PBE+D3 predicts that Mg5Al3 (Amm2, #38) has a density of states within about 0.4 eV of the Fermi level of 0.431 states/eV per atom.
DFT (PBEsol) predicts that TaZrTi2Si4 (Pm) has a density of states within about 0.4 eV of the Fermi level of 0.416 states/eV per atom.
vdW-DF-C09 gives Sb substituting for Ta (next to 6 N) in Ta3CN2 (P-6m2) (1 in 12) a density of states within about 0.4 eV of the Fermi level of 0.368 states/eV per atom.
PW91 predicts that RuCoPd2Si8 (P2/m, #10) has a density of states within about 0.4 eV of the Fermi level of 0.264 states/eV per atom.
r2SCAN meta-GGA gives a neutral carbon interstitial in MoGeSi (I4mm, #107) (27 atoms/cell) a density of states within about 0.4 eV of the Fermi level of 0.192 states/eV per atom.
BLYP predicts that cubic zirconium monophosphide (remark: doubtful: the k-mesh, or the interpolation on it, may be too coarse) has a density of states within about 0.4 eV of the Fermi level of 0.491 states/eV per atom.
DFT (PBE) gives the neutral indium self-interstitial in In6Al (C2/m, #12) (35 atoms/cell) a density of states within about 0.4 eV of the Fermi level of 0.443 states/eV per atom.
DFT (PBE) gives a neutral Pt vacancy in RhPtAl2 (P4/mmm) (under -2.25% of biaxial strain in the (001) plane, 32-atom cell) a density of states within about 0.4 eV of the Fermi level of 0.435 states/eV per atom.
r2SCAN meta-GGA gives FeCo4Pd (Cm, #8) a density of states within about 0.4 eV of the Fermi level of 0.786 states/eV per atom, a spin polarisation near the Fermi level of -68.00 % and a largest spin moment on one atom of 2.870 μB.
DFT (PBEsol) predicts that a neutral Sb-on-Al antisite in InBAl2Sb4 (Pmm2) (32-atom cell) has a density of states within about 0.4 eV of the Fermi level of 0.156 states/eV per atom.
DFT-LDA gives chlorine-site sulfur (site 6 of 6) in Sb4P3Cl3 (Pm, #6) (x_S = 8.33%) a density of states within about 0.4 eV of the Fermi level of 0.181 states/eV per atom.
GFN1-xTB (tight binding) gives As substituting for Se (site 4 of 4) in TiPt2S2Se4 (P3m1) (6.25% As) a density of states within about 0.4 eV of the Fermi level of 0.881 states/eV per atom.
DFT-LDA gives neutral antisite niobium on the tungsten sublattice in NbWSe4 (P-6m2, #187) (24 atoms/cell) (remark: doubtful) a density of states within about 0.4 eV of the Fermi level of 0.530 states/eV per atom.
r²SCAN+rVV10 gives tungsten-site tantalum in NbWSe2Te2 (P-6m2, #187) (x_Ta = 25%) (remark: doubtful) a density of states within about 0.4 eV of the Fermi level of 0.515 states/eV per atom.
revPBE+D3(BJ) gives cupric oxide (P6_3mc, #186) a density of states within about 0.4 eV of the Fermi level of 1.054 states/eV per atom.
DFT (PBE) gives N substituting for O (next to 2 Ir and 1 Ru) in TiRuIr2O8 (Pmmm) (1 in 16) a density of states within about 0.4 eV of the Fermi level of 0.501 states/eV per atom.
r²SCAN+rVV10 gives PbSi4CGe4 (Imm2, #44) (remark: doubtful) a density of states within about 0.4 eV of the Fermi level of 0.134 states/eV per atom.
DFT (PBE) predicts that titanium-site tantalum in TiNbSi4 (C2, #5) (1 out of 5) has a density of states within about 0.4 eV of the Fermi level of 0.413 states/eV per atom.
DFT-LDA predicts that Ti4CN (C2/m, #12) has a density of states within about 0.4 eV of the Fermi level of 0.622 states/eV per atom.
WC gives BaCaMg2Zn2 (Amm2, #38) a density of states within about 0.4 eV of the Fermi level of 0.657 states/eV per atom.
DFT (PBE) predicts that Sn2GeCSi8 (Cm) has a density of states within about 0.4 eV of the Fermi level of 0.097 states/eV per atom.
r2SCAN meta-GGA predicts that a neutral Ni vacancy in NiSi (Pmmn) (32-atom cell) has a density of states within about 0.4 eV of the Fermi level of 0.282 states/eV per atom.
BLYP gives nitrogen-site sulfur in NbW2C2N (P3m1, #156) (1 out of 4) a density of states within about 0.4 eV of the Fermi level of 0.181 states/eV per atom.
vdW-DF-cx predicts that tantalum-site indium in TaNbSSe3 (P3m1, #156) (1 out of 4) has a density of states within about 0.4 eV of the Fermi level of 0.593 states/eV per atom.